{"formula": "Si0.5Ge0.5(100)-(2×1):H surface (initially one H per dimer atom) with HF added at a coverage of 2.4 nm⁻²", "case": "recoil ejection of SiH2 from the surface, COM kick to SiH2 along the outward normal, E_recoil = 5.216 eV, 2 Si-Ge bonds to slab, group's Si at depth 2.95 Å from topmost atom, A_cell = 1.22 nm², T = 0 K, one run", "xc": "r2SCAN molecular dynamics", "Δz of SiH2 at 145.3 fs [Å]": 3.51, "Δz of SiH2 at 178.3 fs [Å]": 4.01, "Δz of SiH2 at 214.3 fs [Å]": 4.51, "Δz of SiH2 at 253.3 fs [Å]": 5.00, "Δz of SiH2 at 296.8 fs [Å]": 5.51}